First-principles data

Compound & Case & Theory & Remark & d_min(P–In) [Å] & Maximum P–In bond length [Å] & d(P–Si_ads) [Å] \\
\hline
bare, unpassivated (110) InP & surface P atom (bonded to 3 In, and to Si of the adsorbate; 0.4 Å below the adsorbate-free surface's top heavy atom) beside reacted Si2Cl6 (split into Cl5Si2 (on P) and Cl (on In)), coverage 0.68 per nm² & r²SCAN+rVV10 & other products may be lower & 2.57 & 2.66 & 2.20 \\